Simulation summary

3C-SiC (space group F-43m, No. 216), Na(i) center, charge +1, no free-carrier scattering by PBEsol (partly with r²SCAN force constants) + T-matrix and Boltzmann transport (remark: the same calculation in r2SCAN missed its lab check on dopants that give free carriers; the defect's scattering is probably a little low; may not be converged in the phonon mesh) => lattice thermal conductivity (LTC) with 1 × 10^17 defects/cm^3 at room temperature 482 W m-1 K-1, kL (300 K, defect conc. 1e18 cm⁻³) 475 W m-1 K-1, κL at room temperature with 1 × 10¹⁹ defects/cm³ 419 W m-1 K-1, κL at room temperature with 1 × 10²⁰ defects/cm³ 254 W m-1 K-1, lattice thermal conductivity κL (300 K, 1e21 defects/cm³) 116 W m-1 K-1